DFT results

crystal, space group, case, method, calculated bandgap [eV]
AgCuZr2, P4mm, with the lattice vectors of Ti2AgCu, HSE06, 0.0